| formula | space group | system | functional | remark | result |
|---|---|---|---|---|---|
| amorphous In-Zn oxide (In:Zn = 5:1) | - | H atom (neighbours In at 1.91 Å (which has 5 O), In at 1.94 Å (5 O); nearest O at 2.67 and 2.80 Å) at interstitial H (charge -1; as H on metal; nearest metals In at 1.9 Å, In at 1.9 Å, In at 3.2 Å, In at 3.2 Å and In at 3.5 Å) | r2SCAN | such values missed their lab check, which had only other elements; a learned potential made the glass; usually not the lowest form at this charge; includes a lasting rearrangement of the glass | ²H quadrupolar coupling constant (C_Q) 0.057 MHz; asymmetry parameter of the nuclear quadrupole interaction 0.17 |
| single Fe adatom on clean TaC(100) | - | - | r2SCAN+rVV10 | this method missed its lab check on metal adatoms | adatom adsorption energy, E_ads = E(slab+atom) − E(slab) − E(atom) -3.173 eV |
| amorphous In-Ga-Zn oxide (In:Ga:Zn = 5:1:6) | - | O atom (bonded to 1 In and 2 Zn; to 2 In and 2 Zn without the defect; 3.49 Å from the defect) at an O vacancy with one H 3.2 Å away (charge -1; as H on metal; the missing O was bonded to 1 In, 1 Ga and 1 Zn; the metals nearest to the vacant site are In at 1.7 Å, In at 2.0 Å, In at 2.3 Å, Zn at 2.3 Å and Zn at 3.7 Å) | r2SCAN | such values missed their lab check; a learned potential made the glass; the structure isn't a minimum in HSE06; metals trap two of the electrons, and in HSE06 such forms are almost never as stable as charge +1 | ¹⁷O quadrupolar coupling constant C_Q 2.78 MHz; asymmetry parameter of the nuclear quadrupole interaction 0.40 |
| wurtzite GaN | P63mc | Cd on Ga's site next to In on Ga's site, charge +1, spin 1, about C1 symmetry, nucleus: N with 3 Ga at 1.93 to 1.95 Å and 1 Cd at 2.20 Å, 3.54 Å from the atom with the most spin | r2SCAN on HSE06 geometries | in a test radical the isotropic part was over 25% off the all-electron value | isotropic hyperfine parameter A_iso of ¹⁴N 7.80 MHz; ¹⁴N dipolar HFCC A_dip (A∥ = A_iso + 2A_dip) 5.49 MHz |
| interstitial H in amorphous In-Sc oxide (In:Sc = 5:1) | - | - | HSE06 | a learned potential made the glass; not checked against measurements; only 4 of 12 sites gave a value; in r2SCAN it would probably ionise first at most sites | σ_sites of the minimum single-hop barrier for H moving from a metal to a hydroxyl, q = -1 0.28 eV |
| OH-terminated anatase TiO2(001) (4.7 terminal OH nm⁻²) | - | Ti atom (in Br2HOTi; bonded to O and 2 Br, and to 2 O of the surface) of the adsorbed product of the step O-TiBr3* + H2O → O-TiBr2(OH)* + HBr (earlier: TiBr4 binds at O-H and loses Br as HBr), θ = 0.78 nm⁻² | PBEsol ΔSCF on r2SCAN+rVV10 geometries | not checked against measurements; the real surface's full reconstruction is left out; the product may have lower forms; less sure for a transition metal in a compound | Ti 2p3/2 chemical shift referenced to the titanium atom bonded to 4 Br in the free TiBr4 molecule -1.28 eV |
| GaSb (F-43m) with Si on 6.25% of the Ga sites (1.1×10²¹ cm⁻³) | - | periodic array of neutral dopants, at the undoped r2SCAN+rVV10 lattice, no spin-orbit coupling | r2SCAN | not checked against measurements | electron–dopant scattering potential (rms matrix element × cell volume) for states 1.03 Å⁻¹ apart and 0.17 eV from the band edge 47 eV Å³ |
| Cu at the Ir(111)/TaN(0001) coincidence interface with N-terminated WC-type TaN | - | most stable interstitial site, solute density one per 1.02 nm², cells matched 16:13 at the surfaces, in-plane twist 13.9°, TaN strains 2.7% and 2.7% | r2SCAN | not checked against measurements; an idealized interface, with no sites tried inside the TaN | dopant or impurity segregation energy, bulk Ir substitutional site as zero (negative if trapped) -0.88 eV |
| clean GaAs(110) surface | - | reaction AsH3(g) → AsH2* + H* (dissociative adsorption; AsH2 goes to the Ga atom and H to the As atom) at two top atoms that face each other across a trough (bare Ga and bare As), surface supercell of 1.35 nm² | r2SCAN+rVV10 | not checked against measurements | reactant adsorption energy (negative if bound) -0.66 eV; E_rxn (product vs. separated reactants) -0.45 eV |
| cubic Y2O3 | Ia-3 | interstitial W (W_i) diffusion, path: the lowest for long-range travel, charge +2 | r2SCAN | the supercell may bias an open shell's anisotropy; not checked against measurements | strain derivative of the migration barrier for biaxial strain in the (001) plane (tensile positive), minimum over orientations -132 meV/%; rate of change of the diffusion barrier with equibiaxial tensile strain in the (001) plane, highest value over orientations 28 meV/%; (∂Em/∂ε)_min over orientations, uniaxial stress along [110], tension positive -122 meV/%; maximum strain derivative of the migration barrier over orientations, uniaxial stress along [110] (tensile strain positive) 86 meV/% |
| amorphous InGaZnO_x (In/Ga/Zn molar ratio 2/1/1) | - | Ga atom (with a share of the trapped electrons; neighbours O at 1.85, 1.90 and 1.94 Å; nearest metal In at 2.61 Å; 1.68 Å from the defect) at an O vacancy (charge 0; the missing O was bonded to 1 In and 2 Ga; nearest metals In at 1.6 Å, Ga at 1.7 Å, Ga at 2.2 Å, Zn at 3.4 Å and Zn at 3.5 Å) | r2SCAN | not checked against measurements; a learned potential made the glass; with the core hole its sign may differ | initial-state chemical shift of the Ga 1s binding energy from its mean in the defect-free film -0.19 eV; initial-state Ga 1s core-level shift (CLS) from the same atom's binding energy in the pristine structure 0.27 eV |
| H_O (one H on an O site) in amorphous Al-Sn-Zn oxide with Al:Sn:Zn = 1:2:4 | - | site-averaged value | DD-PBE0 | a learned potential made the glass; not checked against measurements; leaves out levels buried in the valence band, so may be too shallow; some of its traps are shallow in r2SCAN, and may ionise in a larger cell | filled KS defect level referenced to the conduction-band minimum, charge -1 -1.96 eV |
| polar Pca2₁ HfO2 containing Er on 6.25% of cation sites together with compensating O-site vacancies on 1.56% of O sites | - | (111)-oriented film at +2% biaxial strain, single Hf30Er2O63 special quasirandom structure | r2SCAN+rVV10 | - | mean bond distance of Er to its bonded neighbours 2.262 angstrom |
| indium zinc oxide (amorphous, 1 In per 5 Zn) | - | Zn atom (bonded to 4 O; 2.64 Å from the defect) at an O vacancy (charge +2; the missing O was bonded to 2 In and 2 Zn; nearest metals In at 2.4 Å, In at 2.5 Å, Zn at 2.6 Å, Zn at 2.6 Å and Zn at 3.4 Å) | HSE06 on r2SCAN geometries | such values missed their lab check; a learned potential made the glass; the sign means little, as η is near 1 | ⁶⁷Zn quadrupole coupling C_Q (eQV_zz/h) 26.2 MHz |
| monoclinic ScAl7N8 | Cm | Ca-on-Sc substitution, ordered phase of the alloy, optimal growth conditions for incorporation, chemical potentials of -1.15 eV (Ca) and -3.33 eV (Sc) relative to their elemental references | r2SCAN with HSE06 band edges + a polaron self-interaction correction | the host itself is unstable; the chemical potentials are unsure; not checked against measurements | defect formation energy ΔHD,q (q = 0, EF = EV) 2.17 eV |
| rhombohedral ZnInGaO4 | R3m | Pt-on-Ga substitution, ordered structure, charge state -1, off-center Pt, free-carrier scattering neglected, defect concentration 1 × 10²⁰ cm⁻³, directionally averaged | PBEsol (partly with r2SCAN force constants) + T-matrix and Boltzmann transport | the same calculation in r2SCAN missed its lab check on dopants that give free carriers; the defect's scattering is probably a little low; the real, disordered material conducts heat much less well | κL (300 K, defect IFC perturbation only) 18.2 W/mK |
| amorphous InGaZnO_x (In/Ga/Zn molar ratio 1/4/1) | - | O atom (bonded to 3 Ga; 3.40 Å from the defect) at an O vacancy holding one H (charge -1; as H on metal; the missing O was bonded to 3 Ga and 1 Zn; nearest metals Ga at 1.5 Å, Ga at 1.8 Å, Zn at 2.2 Å, Ga at 2.4 Å and Zn at 3.4 Å) | r2SCAN | not checked against measurements; a learned potential made the glass; it may ionize in a larger cell; metals trap two of the electrons, and in HSE06 such forms are almost never as stable as charge +1; without the cell's charged background, about 0.2 eV higher per unit of positive charge; with the core hole its sign may differ | initial-state chemical shift of the O 1s binding energy from its mean in the defect-free film -0.36 eV; initial-state O 1s core-level shift (CLS) from the same atom's binding energy in the pristine structure -0.06 eV |
| monoclinic HfO2 | P21/c | W on Hf's site next to Y on Hf's site, charge -1, spin 1, about C1 symmetry, nucleus: Hf with 7 O at 2.00 to 2.29 Å, 3.4 Å from the atom with the most spin | HSE06 | hardly checked against measurements for such a metal; the isotropic part lacks core polarization | ¹⁷⁷Hf Fermi contact hyperfine interaction 4.40 MHz; dipolar ¹⁷⁷Hf hyperfine coupling constant T (A∥ = a_iso + 2T) 0.41 MHz |
| oxygen interstitial in the subsurface region of NbSi2(10-12) (Si-terminated) | - | weakest-bound of 10 O_ads per cell (9.8 nm⁻²) taken to its lowest-energy O_sub site ≤ 2.15 Å deep, the rest remaining O_ads | rev-vdW-DF2 | the layer reconstructs the surface, and other reconstructions may be lower; metastable, as a structure with another adatom moved lies lower | O vib. freq. (fixed host, min. of 3 modes) 283 cm⁻¹; intermediate frequency among the three frozen-host vibrational modes of the oxygen atom 380 cm⁻¹; largest of the three oxygen vibration frequencies in the rigid-lattice approximation 775 cm⁻¹ |
| Ni on Si's site near the interface of pseudomorphic Si0.75Ge0.25 on Si(001) | - | d = 2.1 Å from interface 1 into Si0.75Ge0.25, NN: 4 Si | HSE06 | one site in one model | net magnetic moment (spin only) in charge state -1 1 μB; shortest bond length of the Ni atom, to Si, charge state -1 2.227 angstrom; Q(Ni) from IAO analysis, charge state -1 0.47 e; Hirshfeld spin population of the most spin-polarized atom, Ni, charge state -1 0.56 μB |
| H2O adsorbed on Mo(110) with an Cl precoverage of 8.9 nm⁻² | - | A = 1.12 nm² | optB88-vdW//rev-vdW-DF2 | the same calculation in rev-vdW-DF2 missed its lab check on clean surfaces; it binds differently on the clean surface | adsorption energy relative to that on the clean surface (positive = destabilized) 0.50 eV |
| V_O with NH added near the HfO2/Si(001) interface | - | in amorphous HfO2, 0.3 Å from interface 1, where the upper (001) face of Si meets HfO2 | TASK | one site in one model; one charge is only metastable; the passivant doesn't stay bonded at the defect; its rebonding leaves an atom further out short of a bond; the same calculation in HSE06 missed its lab check | thermodynamic charge-state transition energy (0/-1) from the top of the silicon valence band 2.37 eV |
| reaction CoCp2* → Co(Cp)* + (Cp)* on Co/Si-terminated CoSi(100) | - | - | RPBE//rev-vdW-DF2 | this method puts whole depositions too far uphill | reaction energy at infinite separation of the adsorbed species -1.21 eV |
| HI adsorbed on Mo/Si-terminated tetragonal MoSi2(110) | - | - | detailed balance with unit sticking on r2SCAN+rVV10//rev-vdW-DF2 | the same calculation in rev-vdW-DF2 missed its lab check on binding energies | common logarithm of the desorption rate coefficient k_des in s⁻¹ at 200 °C 6.5; common logarithm of the desorption rate coefficient k_des in s⁻¹ at 300 °C 7.9; common logarithm of the desorption rate coefficient k_des in s⁻¹ at 400 °C 8.9 |